First-principles data

[r2SCAN+rVV10] amorphous Ta2O5 with 4.7 OH per nm², reaction O-H* + Ta(NtBu)(NEt2)3 → O-Ta(NtBu)(NEt2)2* + HNEt2 (first ligand exchange), 1.27 nm² cell (remark: one patch of a glass that a learned potential made): Ta–O distance for the bond formed in the reaction, in the product = 1.98 Å